First-principles data

At the DFT-PBEsol level, NaSbTe2 [R-3m, rhombohedral] (uniaxially strained by +3.6% along [0001], zero transverse strain) (remark: doubtful) shows a hole effective mass mh* harmonically averaged over directions of 0.503 m_0.